## In$_{4}$GaAlNP$_{5}$ [Cm]
PET-MAD-S 1.6 (machine-learned potential) results
remark: doubtful: the cell and its end members may not have kept one structure
energy of mixing from In5AlNP5 and Ga5AlNP5 in the Cm structure: 56.47 meV/atom